Simulation summary

Q: What does rev-vdW-DF2 give for the reaction CH3NC(CH3)NCH* → CH3NC(CH3)NC* + H* on Ru(0001) (remark: this method missed its lab check)?
A: The energy barrier for the surface reaction from the adsorbed initial state is 0.59 eV.

Q: What does a mean-field microkinetic model on optB88-vdW//rev-vdW-DF2 (worse than guessing on published processes) give for thermal ALD of NiAl on Al/Ni-terminated NiAl(110) from Ni(EtCp)2, then Al(CH3)2Cl, then H2 (doses: 10 Pa for 2 s then 100 Pa for 10 s then 100 Pa for 10 s, with 5 s purges) (remark: this model missed its lab check; growth from the precursor alone may be false; the model has no sink for the precursor's carbon, so any that stays limits growth; no growth of NiAl, with solid C favoured; that may be false, as this functional puts deposition too far uphill; the precursor alone deposits more if its residues can form a compound; a gap in growth may be false, as a full layer can jam in the model)?
A: The net Al growth per cycle at 400 °C is 0.00 atoms/nm² and the net Ni growth per cycle at 400 °C is 0.00 atoms/nm².

Task: estimate the B2GP-PLYP-D3(BJ)//ωB97X-D3(BJ) result for the electron-induced heterolysis HfF(OH)3 → HfF(OH)2⁺ + OH⁻ in the gas phase (remark: not checked against measurements).
Answer: 0 K thermochemical threshold energy 10.89 eV

Task: estimate the LAK on r2SCAN geometries result for an O atom (bonded to 2 In and 1 Zn; 2.67 Å from the defect) at interstitial H (charge -1; as a hydroxyl; nearest metals Zn at 2.6 Å, In at 2.7 Å, Ga at 2.7 Å, Zn at 2.8 Å and Ga at 2.9 Å) in low-density a-InGaZnO4 model with ρ = 4.75 g·cm⁻³ (remark: such values missed their lab check; a learned potential made the glass; metals trap two of the electrons, and in HSE06 such forms are almost never as stable as charge +1; includes a lasting rearrangement of the glass).
Answer: ¹⁷O NMR quadrupolar coupling parameter C_Q 4.71 MHz

Task: estimate the r²SCAN result for a nitrogen interstitial in sapphire (alumina) (ground-state configuration along the migration path) (remark: not checked against measurements).
Answer: min eig(P_ij), elastic dipole tensor, q = -3, E_F − E_VBM = 0 (positive for expansion) 4.0 eV, elastic dipole tensor, middle principal component, q = -3, E_F at VBM, positive if the defect expands the lattice 34.6 eV and highest principal component of the elastic dipole tensor, P_max (charge state -3, Fermi level at the valence band maximum, positive for expansion of the host) 40.0 eV

Task: estimate the HSE06 ΔSCF on r2SCAN+rVV10 geometries result for a C atom (in a molecule with no bond to the surface; bonded to 2 H, C and Ru) of intact adsorbed RuCpEt(CO)2 on OH-terminated amorphous SiO2 (4.1 OH nm⁻²) (adsorbate coverage of 0.69 per nm²) (remark: its lab check passed, but had no case like this; one small patch, and a learned potential made the glass; the surface is metastable, as it has a lower form).
Answer: C 1s core ionization energy (relative to the vacuum level of the surface with no adsorbate, calibrated using one experimental peak) 288.82 eV

Q: What does HSE06-D3(BJ)//r2SCAN+rVV10 give for the reaction Ru(tmm)(CO)3 → Ru(tmm)(CO)2* + CO (Ru(tmm)(CO)3 = tricarbonyl(trimethylenemethane)ruthenium) at a full inhibitor layer of methanesulfonic acid (bound by MeSO3H + NH2* → CH3SO3* + NH3; 3.4 per nm²), less one molecule per cell, on NH2/NH-terminated amorphous Si3N4 (4.3 NH2/nm², 4.3 NH/nm²) (slab cell with a surface area of 1.16 nm²) (remark: not checked against measurements; its edge-sharing tetrahedra may be unusually reactive; one patch of a glass that a learned potential made; the slab has a lower form)?
A: The final-state energy with products adsorbed, relative to reactants at infinite separation is 0.46 eV and the ΔE, separated reactants → separated products is 0.66 eV.

Q: What does RPBE//rev-vdW-DF2 give for the reaction Rh(acac)(cod)* → Rh(cyclo[CH2CH2CHCHCH2CHCHCH])(acac)* + H* on Rh(111) precovered with 5.1 H per nm² (1.57 nm² cell, acac: acetylacetonate, cod: 1,5-cyclooctadiene) (remark: any barrier to entering the layer is left out)?
A: The transition-state energy referenced to the vapor-phase reactant is 1.84 eV.

Q: What does harmonic transition-state theory on rev-vdW-DF2 give for the reaction Ru(acac)2* + H* → Ru(acac)* + Hacac* on Ru/Si-terminated CsCl-type RuSi(110) (Hacac: acetylacetone (enol), acac: acetylacetonate) (remark: this method missed its lab check on barriers; the surface itself rearranges; the barrier may be too low, as DFT didn't follow the whole path; DFT didn't follow the whole path)?
A: The base-10 logarithm of the per-site forward rate constant in s⁻¹ at 200 °C and unit coverages is 0.3, the base-10 logarithm of the per-site forward rate constant in s⁻¹ at 300 °C and unit coverages is 2.7, the base-10 logarithm of the per-site forward rate constant in s⁻¹ at 400 °C and unit coverages is 4.3 and the log10 k_b (s⁻¹ per site, unit coverages) at 300 °C is 8.2.

Task: estimate the r²SCAN result for Ge (Fd-3m) with Al on 3.12% of the Ge sites (1.4×10²¹ cm⁻³) (periodic array of neutral dopants, at the undoped r2SCAN lattice, no spin-orbit coupling, conduction band edge taken at L) (remark: not checked against measurements).
Answer: free holes per dopant 1

Task: estimate the r2SCAN+rVV10 with HSE06 band edges + a polaron self-interaction correction result for a copper-on-arsenic substitution in α-arsenic triselenide (at the 4e position coordinated by 3 Se atoms, mean bond length 2.43 Å, optimal growth conditions for incorporation, with Cu and As chemical potentials of -0.31 and -0.24 eV referenced to the pure elements) (remark: not checked against measurements).
Answer: E_f(q = -1, E_F = E_VBM) 2.00 eV and defect formation energy at mid-gap 1.00 eV

Q: What does r²SCAN give for an In atom (bonded to 6 O; to 5 O without the defect; 3.96 Å from the defect) at an O vacancy holding one H (charge -1; as H on metal; the missing O was bonded to 4 In; nearest metals In at 1.8 Å, In at 2.0 Å, In at 2.6 Å, In at 2.8 Å and In at 3.4 Å) in amorphous InGaZnO_x (In/Ga/Zn molar ratio 4/1/1) (remark: not checked against measurements; a learned potential made the glass; it may ionize in a larger cell; metals trap two of the electrons, and in HSE06 such forms are almost never as stable as charge +1; without the cell's charged background, about 0.2 eV higher per unit of positive charge; with the core hole its sign may differ)?
A: The ΔE_B(In 1s, initial state) with respect to the pristine-film In average is 0.24 eV and the In 1s BE shift (initial state only, same atom, defective minus pristine) is 0.51 eV.

Task: estimate the r2SCAN-D4//ωB97X-D3(BJ) result for the dissociative attachment process e + SiH2(C2H4) → H⁻ + SiH(C2H4) in the gas phase (remark: not checked against measurements).
Answer: 0 K thermochemical threshold energy 3.04 eV

Q: What does HSE06 give for a complex of a gallium vacancy defect and a silicon-on-gallium substitution in GaN (gallium nitride) (charge -1, spin 1/2, about C1 symmetry, nucleus: Ga with 4 N at 1.94 to 1.96 Å, 4.74 Å from the atom with the most spin) (remark: the isotropic part lacks core polarization)?
A: The ⁶⁹Ga isotropic hyperfine coupling is 7.61 MHz and the Ga-69 dipolar hyperfine constant A_dip (A∥ = A_iso + 2A_dip) is 1.91 MHz.

Task: estimate the optB88-vdW//rev-vdW-DF2 result for Ta6Zn7 (R-3m) (remark: not checked against measurements).
Answer: formation free energy at 200 °C including harmonic vibrational contributions -0.034 eV/atom, formation free energy at 300 °C including harmonic vibrational contributions -0.026 eV/atom and formation free energy at 400 °C including harmonic vibrational contributions -0.019 eV/atom

Q: What does r²SCAN give for polar orthorhombic (Pca21) HfO2 with Y on 3.12% of the cation sites and Nb on 3.12% of the cation sites (stress-free, one quasi-random Hf30YNbO64 cell, uniform polarization reversal with the polar and spacer layers swapping roles) (remark: the same calculation in r2SCAN+rVV10 missed its lab check; another path to the same state is lower; real films switch at far lower fields)?
A: The intrinsic coercive field from the maximum slope of the switching path, forward is 17.8 MV/cm and the ideal coercive field from the steepest point of the switching energy profile, backward is 15.8 MV/cm.

Q: What does LDA give for wurtzite Ga0.75Sc0.25N doped with 12.5% Gd on the cation sites (zero pressure, one Ga30Sc12Gd6N48 SQS, single-domain state) (remark: the same calculation in r2SCAN+rVV10 missed its lab check)?
A: The piezoelectric strain constant d33 is 21.9 pm/V, the piezoelectric strain constant d31 is -8.4 pm/V, the piezoelectric strain constant d15 is -3.9 pm/V and the substrate-clamped piezoelectric response d33,f along c is 11.34 pm/V.

Task: estimate the r2SCAN+rVV10 result for polar orthorhombic Hf0.5Zr0.5O2 doped with 6.25% Al (cation-site basis) with both compensating (1.56%) and uncompensated (3.12%) vacancies on the O sites (fully relaxed Hf15Zr15Al2O61 supercell, one special quasi-random structure) (remark: not checked against measurements).
Answer: a-axis lattice parameter 5.218 Å, cell parameter b 5.010 Å and unit-cell dimension along the c axis 5.033 Å

Task: estimate the rev-vdW-DF2 result for CH3CH2OH* + Br* → CH3CH2O* + HBr* on Mo(110) (remark: not checked against measurements).
Answer: energy of reaction with all species adsorbed separately 0.95 eV

Task: estimate the transition-state theory on rev-vdW-DF2//r2SCAN+rVV10 result for tetrakis(dimethylamido)titanium adsorbed on a full inhibitor layer of butanethiol (bound by BuSH + OH* → C4H9S* + H2O; 2.7 per nm²) on amorphous TiO2 with 4.1 OH per nm² (1.46 nm² cell, gas at 10 Pa) (remark: not checked against measurements; one patch of a glass that a learned potential made; with estimated vibrations).
Answer: log10 of the equilibrium fractional coverage by the intact molecule at 250 °C, ignoring reactions -9.3

Task: estimate the GGA-PBEsol result for a free-standing [10-10] nanowire (d = 0.43 nm) of Co (cobalt) (#194) (temperature 300 K, axial current flow, 6 atoms in the 1D unit cell) (remark: not checked against measurements; a lower magnetic state may have been missed).
Answer: ballistic conductance G_b 2.85 G₀, ballistic Landauer conductance per cross-sectional area G/A 1.51 ×10¹⁵ S/m², ratio of ballistic conductance per cross-sectional area to that of the bulk 1.39, σ/σ_bulk (same constant τ) 1.72 and majority-spin ballistic conductance fraction G_maj/(G_maj + G_min) 53 %

Q: What does transition-state theory on r2SCAN+rVV10 give for the reaction Mo(CO)6 → MoC6O6* (in which its C bonds to the surface's O) on hydroxylated m-ZrO2(-111) with 4.5 bridging OH/nm² (in-plane cell area 1.33 nm², pressure of the gas 10 Pa) (remark: this method missed its lab check on sticking probabilities; with estimated vibrations)?
A: The log10 of the first-order pre-exponential factor for reaction of the adsorbed species in s⁻¹ at 250 °C is 12.6 and the log10 of the surface reaction rate constant relative to the adsorbed state, k in s⁻¹, T = 250 °C is 4.9.

Q: What does r2SCAN+rVV10 give for a surface Ge atom (bonded to H and 2 Ge, and to Zn of the adsorbate; 0.2 Å above the adsorbate-free surface's top heavy atom) beside reacted ZnEt2 (split into C2H5Zn (on Ge) and C2H5 (on Si)) on H-terminated Si0.5Ge0.5(100)-(2×1) (one H per dimer atom) (adsorbate coverage of 0.82 per nm²) (remark: one random arrangement of the alloy; other products may be lower)?
A: The internuclear distance of the germanium-hydrogen bond is 1.55 Å, the internuclear distance of the germanium-germanium bond is 2.45 Å and the Ge–Zn bond length to the adsorbate is 2.36 Å.

Q: What does r2SCAN-D4//ωB97X-D3(BJ) give for the gas-phase dissociation TiF4(PMe3) → TiF3(PMe3) + F (remark: not checked against measurements)?
A: The bond cleavage energy at 0 K is 5.71 eV.

Task: estimate the r2SCAN+rVV10 result for SiMe3F adsorbed on bare Ge(100), with buckled dimers (p(2×2)) (0.78 intact molecules per nm²).
Answer: energy cost of deforming the surface to its adsorbed geometry 0.02 eV, energy cost of distorting the adsorbate from its free geometry to its adsorbed geometry 0.04 eV, adsorbate-surface interaction energy E_int at the adsorbed geometry -0.63 eV and dispersion component of the adsorption energy from the nonlocal correlation functional -0.31 eV

Task: estimate the r²SCAN result for the Σ5 (210)[001] symmetric tilt CSL boundary in L1₂ Al3Sc with Sc substituted by S (most stable site, solute coverage of 1 atom per 1.12 nm²).
Answer: solute-to-nearest-Al distance for the S solute 2.53 Å, solute-to-nearest-Sc distance for the S solute 2.77 Å, QTAIM charge of the S solute -1.80 e and site volume of the S solute from Voronoi tessellation 17.2 Å^3

Q: What does ωB97M-V//ωB97X-D3(BJ) give for gaseous TaMe⁻ (anion of: methyltantalum)?
A: The ground state multiplicity M is 4.

Q: What does GGA-PBEsol give for LaMg2Cu9 (P63/mmc) (r2SCAN structure)?
A: The ρ₀λ product along a (constant mean free path approximation) is 21.4 ×10⁻¹⁶ Ω m², the ρ₀λ product along c (constant mean free path approximation) is 11.0 ×10⁻¹⁶ Ω m² and the product of bulk resistivity and electron mean free path ρ_0λ (constant λ, conductivity averaged over directions) is 16.3 ×10⁻¹⁶ Ω m².

Task: estimate the LDA on r2SCAN+rVV10 geometries result for a shorted BaTiO3-based FeCAP (P4mm phase, (001) orientation) with Cr(001) electrodes (16 cation planes thick, ending in TiO2 below and BaO above, bcc Cr strained to fit the film, single domain, polarized away from the top interface, reached by spontaneous reversal from the opposite polarity) (remark: not checked against measurements; carriers spilled into the film in r2SCAN+rVV10, so barriers and fields reflect a pinned band edge, not the interface).
Answer: normal component of the electric field within the film (negative if directed against the polarisation) 1.7 MV/cm

Q: What does scalar-relativistic r2SCAN give for an isolated pair of neutral Ne and Ca atoms (lowest electronic state found, spin-unrestricted)?
A: The net unpaired electron count at an internuclear distance of 0.125 Å is 0.00, the net unpaired electron count at an internuclear distance of 0.15 Å is 0.00, the net unpaired electron count at an internuclear distance of 0.2 Å is 0.00, the net unpaired electron count at an internuclear distance of 0.25 Å is 0.00, the net unpaired electron count at an internuclear distance of 0.3 Å is 0.00 and the net unpaired electron count at an internuclear distance of 0.35 Å is 0.00.

Q: What does ωB97M-V//ωB97X-D3(BJ) give for removal of one neutral hydrogen atom from gaseous WHF4⁻ to leave WF4⁻ (remark: not checked against measurements)?
A: The reaction energy for dissociation at 0 K is 2.61 eV.

Task: estimate the BEEF-vdW on rescaled rev-vdW-DF2 geometries result for Ni in place of one Si atom 1.9 Å below the Si-terminated TaSi2(10-12) surface (remark: the same calculation in rev-vdW-DF2 missed its lab check on pure metals).
Answer: E_sub (Ni replacing Si, vs. solid Si and FM solid Ni) 0.87 eV and impurity segregation energy, E(this site) − E(same site type 4.2 Å deep) -0.15 eV